Simulation summary

## Sr2ScVO6 [Fm-3m, no. 225]
DFT (r2SCAN) results
bulk modulus B: 172 GPa

## Cs2Li3GaS4 [Ibam, no. 72]
r²SCAN shifted to the HSE06 gap results
long-wavelength refractive index: 1.98
ε∞: 3.93
refractive index at a wavelength of 589 nm: 2.04
double refraction at long wavelengths: 0.020
optical anisotropy Δn (589 nm): 0.022
Abbe number Vd: 24

## ScCo6Si6 [P6/mmm, no. 191]
DFT (r2SCAN) results
average net Bader charge per Sc atom: 1.56 e
average net Bader charge per Co atom: -0.45 e
average net Bader charge per Si atom: 0.19 e

## Tl2Ge2S5 [C2/c, no. 15]
r²SCAN+rVV10 results
computed direct band gap with SOC: 2.34 eV

## chalcopyrite AgGaSe2 [I-42d, no. 122]
r²SCAN+rVV10 results
electron density-of-states effective mass: 0.10 m0
Nc at room temperature: 8.2e+17 cm⁻³
gap to the next-higher conduction band: 1.76 eV
valence-band hole effective mass: 0.55 m0
hole DOS mass mdh: 0.64 m0
300 K effective density of valence-band states NV: 1.3e+19 cm⁻³

## RbTl2PuF6 [P2_1/c, no. 14]
hybrid DFT (HSE06) results
computed smallest direct band-gap energy Eg,dir: 2.82 eV

## Mg6AgZn5 [Cmmm, no. 65]
DFT (r2SCAN) results
formation energy per atom: -0.1 eV/atom

## Mg7Zn [I4/mmm]
DFT (r2SCAN) results
width of the energy range where the principal components of Re ε differ in sign: 0.00 eV
mean interband ε″ (800–2500 nm): 61

## BiCuSnTe3 [P2_1/m, no. 11]
hybrid DFT (HSE06) results
computed band gap in the presence of spin-orbit coupling: 0.00 eV

## L12 Ni3Pd
DFT (r2SCAN) results
Ni magnetic moment: 0.88 μB
Pd magnetic moment: 0.31 μB

## NiCuGa4 [I4/mcm, no. 140]
DFT (r2SCAN) results
Ni 3d orbital occupancy per atom: 8.9
EF-referenced center of mass of the occupied Ni 3d partial DOS: -2.29 eV
Cu 3d orbital occupancy per atom: 9.7
EF-referenced center of mass of the occupied Cu 3d partial DOS: -3.61 eV
Ga 4s orbital occupancy per atom: 1.2
EF-referenced center of mass of the occupied Ga 4s partial DOS: -6.20 eV

## TiCuAu [I4mm]
DFT (r2SCAN) results
real part of the relative permittivity at 633 nm: 4.0
imaginary relative permittivity (2nk) at 633 nm: 20

## Ba4AgGe [C2/c, no. 15]
DFT (r2SCAN) results
saturation magnetic polarisation Js: 0.009 T

## Ca3RhGa3 [C2/m, no. 12]
DFT (r2SCAN) results
formation energy per atom: -0.6 eV/atom

## Zn3Al2Se6 [R3]
DFT (r2SCAN) results
stiffness coefficient c11: 78.0 GPa
stiffness coefficient c12: 30.2 GPa
stiffness coefficient c13: 23.7 GPa
stiffness coefficient c33: 107 GPa
stiffness coefficient c44: 23.3 GPa
stiffness coefficient c14: 0.1 GPa

## SrRuOsP2 [I-4m2, no. 119], 189Os Mössbauer parameters
DFT (r2SCAN) results
Os isomer shift relative to a ¹⁸⁹Ir source: 0.55 mm/s